Computed values

In₅P₃As₂ (I-4m2, tetragonal) by r2SCAN => mean electron effective mass 0.04 m_e
Fr₂PbCl₄ (francium lead chloride) (I4/mmm, tetragonal) by r2SCAN => mean electron effective mass 0.34 m_e
Cd₂HgZn₃Se₆ (cadmium mercury zinc selenide) (P3m1, trigonal) by PBEsol (remark: doubtful: the gap is so narrow that the bands may be inverted) => mean electron effective mass 0.04 m_e
Al₄P₃As (P3m1, trigonal) by PBEsol => mean electron effective mass 0.33 m_e
Fr₃HBrCl (C2/m, monoclinic) by PBEsol => mean electron effective mass 0.41 m_e
Mg₂VO₃ (magnesium vanadium oxide) (Immm, orthorhombic) by PBEsol => mean electron effective mass 0.39 m_e
HfSn₂S₄Se₂ (Cm, monoclinic) by r2SCAN+D3(BJ) => mean electron effective mass 0.74 m_e
magnesium hafnate (C2/m, monoclinic) by PBEsol => mean electron effective mass 0.40 m_e
HfZr₃O₈ (hafnium zirconium oxide) (P1, triclinic) by vdW-DF => mean electron effective mass 1.56 m_e
LaHfNbO₆ (lanthanum hafnium niobium oxide) (P-31c, trigonal) by LDA (remark: doubtful) => mean electron effective mass 2.10 m_e
In₃Ga₂Al₂P₇ (indium gallium aluminum phosphide) (I-4m2, tetragonal) by r2SCAN => mean electron effective mass 0.32 m_e
BaBS₃ (P1, triclinic) by PBEsol => mean electron effective mass 1.26 m_e
YCO₃F (P-62m, hexagonal) by r2SCAN+D3(BJ)-ATM => mean electron effective mass 1.70 m_e
Tl₃SbSe₃ (R3m, rhombohedral) by r2SCAN => mean electron effective mass 0.38 m_e
AgZn₂InO₄ (silver zinc indium oxide) (I-42m, tetragonal) by HSE06 => mean electron effective mass 0.20 m_e
HfSi₂GeO₈ (Cmm2, orthorhombic) by r2SCAN => mean electron effective mass 0.48 m_e